DFT results

Task: estimate the GGA-PBE result for ordered BaHfSe1.5Te1.5 in P-6m2, no. 187 (under 3 GPa pressure).
Answer: density of electronic states g(E) within roughly 0.2 eV on either side of the Fermi level 0.295 states/eV per atom

Task: estimate the GGA-PBE result for TiMoPt3Co3 in P-4m2, no. 115.
Answer: net spin moment 0.2 μB per atom